Calculated properties

Within HSE06, a (010)-oriented surface of layered perovskite Nb$_{2}$Sr$_{2}$O$_{7}$ (Cmc2$_{1}$) (O-terminated, with Sr, O and Nb beneath, from the bulk band edges) is found to have an electron affinity of 3.43 eV.
A (01-12)-oriented surface of Nb$_{2}$Ba$_{4}$O$_{9}$ (P-3m1) (terminated by half a layer of O, with Nb beneath, from the bulk band edges) was studied in HSE06, where its electron affinity equals 1.23 eV.
Within r2SCAN+rVV10, a (110)-oriented surface of InTeS (P2$_{1}$/c) (Te-terminated, with 2 S beneath, from the bulk band edges) is found to have an electron affinity of 4.95 eV.
Within HSE06, a (40-1)-oriented surface of Bi$_{2}$Se$_{3}$ (C2/m) (Se-terminated, with Bi, Se, Bi and Se beneath, from the bulk band edges) is found to have an electron affinity of 4.49 eV.
Within HSE06, a (110)-oriented surface of Mg$_{2}$TeS (I-42d) (Mg-terminated, with TeS beneath, from the bulk band edges) is found to have an electron affinity of 2.98 eV.
A (100)-oriented surface of NbBa$_{2}$Li$_{3}$N$_{4}$ (C2/c) (Li-terminated, with Ba beneath, from the bulk band edges) was studied in HSE06, where its electron affinity equals -0.39 eV.
A (110)-oriented surface of Cu$_{7}$YO$_{12}$ (Im-3) (terminated by half a layer of O, with O beneath, from the bulk band edges) was studied in HSE06, where its electron affinity equals 5.04 eV.
The (0001) surface of Y2AgAuS4 (P-6m2) (ending in half a plane of Ag over S, from the bulk band edges) was studied in r2SCAN+rVV10, where its electron affinity equals 3.15 eV.
Within r²SCAN, a (0001)-oriented surface of Pd$_{2}$TlSe$_{3}$ (P-3m1) (Tl-terminated, with 3 Se beneath, from the bulk band edges) is found to have an electron affinity of 4.45 eV.
Within HSE06, the (101) surface of Cu2MgSnTe4 (I-42m) (ending in half a plane of Mg over Te, from the bulk band edges) is found to have an electron affinity of 4.69 eV.
Within HSE06, a (111)-oriented surface of SnRb$_{2}$Cl$_{6}$ (Fm-3m) (RbCl$_{3}$-terminated, with Sn beneath, from the bulk band edges) is found to have an electron affinity of 3.95 eV.
Within HSE06, the (100) surface of CoAsS (Pca21) (ending in AsS over 2 Co, from the bulk band edges) is found to have an electron affinity of 4.20 eV.